{"formula": "fluorinated monoclinic HfO2(-111), with 18.3 F per nm²", "case": "reacted HfI4 (split into HfI3 (on F) and I (on Hf)), coverage 0.76 per nm²", "xc": "r2SCAN on r2SCAN+rVV10 geometries", "remark": "the surface is metastable, as it has a lower form; other products may be lower", "adsorption-induced vacuum level shift ΔE_vac (relative to the surface without adsorbate) [eV]": 0.38}
{"formula": "Si(100)-(2×1):Cl with Cl–Si–Si–Cl dimers", "case": "reacted Sn(NMe2)4 (split into C4H12Cl2N2Sn (with Cl2 from the slab, with no bond to the surface) and 2 × C2H6N (on Si)), θ = 0.85 nm⁻²", "xc": "r2SCAN on r2SCAN+rVV10 geometries", "remark": "other products may be lower", "adsorption-induced vacuum level shift ΔE_vac (relative to the surface without adsorbate) [eV]": -0.71}
{"formula": "OH-terminated amorphous Al2O3 (7.2 OH nm⁻²)", "case": "intact adsorbed HCHO, θ = 0.90 nm⁻²", "xc": "r2SCAN on r2SCAN+rVV10 geometries", "remark": "one small patch, and a learned potential made the glass; the surface is metastable, as it has a lower form; at best metastable, as a reacted form is lower", "adsorption-induced vacuum level shift ΔE_vac (relative to the surface without adsorbate) [eV]": -0.55}
{"formula": "OH-terminated amorphous SiO2 (4.1 OH nm⁻²)", "case": "intact adsorbed BF3, θ = 0.69 nm⁻²", "xc": "r2SCAN on r2SCAN+rVV10 geometries", "remark": "one small patch, and a learned potential made the glass; the surface is metastable, as it has a lower form; at best metastable, as a reacted form is lower", "adsorption-induced vacuum level shift ΔE_vac (relative to the surface without adsorbate) [eV]": 0.55}